Formula  System  Theory  Remark  Dopant solution energy (rocksalt SrO consumed, monoclinic HfO2 formed) [eV per Sr]  Doping-induced change in the work function difference between faces (initially higher vacuum-level face minus initially lower) [eV]
free-standing (001) slab of monoclinic (P21/c) Hf0.5Zr0.5O2 with 6 cation layers  Hf and Zr in alternate planes, 2×1 cell, bare, doped with 1 Sr for Hf and 1 O vacancy per 53 Å² cell, dopants in the second cation layer at the face with the lower vacuum level before doping  r2SCAN on r2SCAN+rVV10 geometries  not checked against measurements; includes a lasting rearrangement of the host  0.424  0.44